Calculated properties

formula; space group; theory; mean atomic volume [Å^3/atom]
NaSrSb; F-43m, #216; WC; 36